First-principles data

Compound & Space group & System & Functional & Total energy minus that of the I$\bar{4}$2m configuration in which 75% of pairs are unlike [meV per atom] \\
\hline
Ni3 Pt5 Si4 & I$\bar{4}$2m & I$\bar{4}$2m ordering, 58% unlike pairs & PET-OMat-S (machine-learned potential) & 22.16 \\